Computed values

We ran r2SCAN+U+rVV10 on Cs₃LiCo₂Br₈ (cesium lithium cobalt bromide) (space group P-3m1, #164) and found that its nearest neighbours (Co–Br) is 2.36 Å, its nearest neighbours (Li–Br) is 2.74 Å and its nearest neighbours (Cs–Br) is 3.44 Å.
When Sc₄O₃N (space group Pm-3m, #221) is calculated with r2SCAN, the nearest neighbours (Sc–N) is 2.23 Å and the nearest neighbours (Sc–O) is 2.23 Å.
When NbV2Sn (space group P4/mmm) is calculated with r2SCAN, the nearest neighbours (Nb–V) is 2.75 Å and the nearest neighbours (V–Sn) is 2.87 Å.
We ran r2SCAN on Ti₂CoIrAs₂ (titanium cobalt iridium arsenide) (space group Pm, #6) and found that its nearest neighbours (Co–As) is 2.39 Å, its nearest neighbours (Ti–Co) is 2.39 Å and its nearest neighbours (Ti–Ir) is 2.51 Å.